Calculated properties

| Crystal | Space group | Case | Theory | Remark | ΔE$_f$ relative to the most stable S site (Ni-rich limit set by E$_f$ = 0 for a native defect) [eV] | ΔE$_f$ relative to the most stable S site (Si-rich limit set by E$_f$ = 0 for a native defect) [eV] | Formation energy relative to the most stable S site, at the midpoint of the chemical potential range [eV] |
|---|---|---|---|---|---|---|---|
| NiSi | Pnma | added S atom, in a Ni site, the original Ni pushed off it | RPBE | not checked against measurements; a host atom left its site as it relaxed | 3.09 | 1.73 | 2.15 |